First-principles data

* Al<sub>2</sub>Ca<sub>2</sub>ScSe<sub>6</sub> (space group C2): GGA-PBEsol ΔE<sub>f</sub> -1.4 eV atom⁻¹
* PH4I (space group P4/nmm): DFT-LDA (remark: doubtful: it includes the strain energy of another functional's geometry) ΔE<sub>f</sub> -0.3 eV atom⁻¹ [observed: formation enthalpy = -16.7 kcal/mol (298 K)]